HSE06 run on intermetallic MoRhCo₂ [P3m1], (112̄0) slab, 4.0 Å thick film finished: density of electronic states g(E) within roughly 0.2 eV on either side of the Fermi level = 0.292 states/eV per atom, spin polarization near the Fermi level = 30.99 %, highest spin magnetic moment among all atomic sites = 2.260 μ_B
LDA run on Sc6CN2, (100) film, about 14 Å thick (on the ordered crystal's own axes) finished: density of electronic states g(E) within roughly 0.2 eV on either side of the Fermi level = 0.737 states/eV per atom
r²SCAN run on Hf4C2SbAs [P-6m2], (11-20) surface, 5.1 Å film finished: density of electronic states g(E) within roughly 0.2 eV on either side of the Fermi level = 0.318 states/eV per atom
r2SCAN+SOC run on Zr₂SbP [P6₃/mmc], (112̄0) slab, 9.5 Å thick film finished: density of electronic states g(E) within roughly 0.2 eV on either side of the Fermi level = 0.417 states/eV per atom
r2SCAN+SOC run on intermetallic Y₂ZnAl [P4/mmm] finished: density of electronic states g(E) within roughly 0.2 eV on either side of the Fermi level = 0.536 states/eV per atom, avg. Fermi velocity v_F = 3.909 10⁵ m/s
r²SCAN run on TiIrCoSi [F-43m], (110) surface, 4.2 Å film (remark: not the ground state) finished: density of electronic states g(E) within roughly 0.2 eV on either side of the Fermi level = 0.612 states/eV per atom, spin polarization near the Fermi level = 16.32 %, highest spin magnetic moment among all atomic sites = 1.254 μ_B
r2SCAN+SOC run on intermetallic AuAgIn₄ [P4/mmm], (101) slab, 3.8 Å thick film finished: density of electronic states g(E) within roughly 0.2 eV on either side of the Fermi level = 0.402 states/eV per atom
r²SCAN run on Sc8PdCu2 [C2/m], (110) surface, 13.4 Å film finished: density of electronic states g(E) within roughly 0.2 eV on either side of the Fermi level = 1.151 states/eV per atom
r2SCAN+rVV10 run on intermetallic Nb₈Mn [I4/mmm], (100) slab, 14.5 Å thick film finished: density of electronic states g(E) within roughly 0.2 eV on either side of the Fermi level = 0.990 states/eV per atom
WC run on hcp Ni [P63/mmc] finished: density of electronic states g(E) within roughly 0.2 eV on either side of the Fermi level = 1.991 states/eV per atom, avg. Fermi velocity v_F = 1.973 10⁵ m/s, spin polarization near the Fermi level = -82.82 %, highest spin magnetic moment among all atomic sites = 0.636 μ_B [measured: Ni (fcc, Fm-3m): ordered moment = 0.6 μB (for Ni, 0 K, neutron diffraction)]
HSE06 run on intermetallic Co₂PtAl₃, slab model of the (110) surface, approximately 8 Å thick, indexed in the unit cell of the ordered structure finished: density of electronic states g(E) within roughly 0.2 eV on either side of the Fermi level = 0.318 states/eV per atom, spin polarization near the Fermi level = 1.57 %, highest spin magnetic moment among all atomic sites = 1.763 μ_B
GGA-PBEsol run on Pt4NiAg [P4/mmm], (101) surface, 10.7 Å film finished: density of electronic states g(E) within roughly 0.2 eV on either side of the Fermi level = 1.361 states/eV per atom, spin polarization near the Fermi level = -30.12 %, highest spin magnetic moment among all atomic sites = 0.882 μ_B
GGA-PBEsol run on Ta2NbRu2Cu, (110) film, about 8 Å thick, with Ni for the outermost Ru finished: density of electronic states g(E) within roughly 0.2 eV on either side of the Fermi level = 0.919 states/eV per atom
mBEEF run on CaPt2In [P63/mmc], (10-10) surface, 7.9 Å film (remark: doubtful) finished: density of electronic states g(E) within roughly 0.2 eV on either side of the Fermi level = 0.421 states/eV per atom
HISS run on Sc4Ag2CuAl [R-3m], (11-20) surface, 7.1 Å film finished: density of electronic states g(E) within roughly 0.2 eV on either side of the Fermi level = 0.617 states/eV per atom
HSE06 run on MnAsSe₄ [C2/m], 2D sheet, 2 ML finished: density of electronic states g(E) within roughly 0.2 eV on either side of the Fermi level = 0.246 states/eV per atom, spin polarization near the Fermi level = -2.59 %, highest spin magnetic moment among all atomic sites = 3.628 μ_B